Computed values

According to r²SCAN, NaAgF6 (R-3) has a crystallographic density D_x of 3.66 g/cc, a signed distance to the hull of all other phases (positive above) of -6 meV atom⁻¹ and a cohesive energy per atom of 2.59 eV atom⁻¹.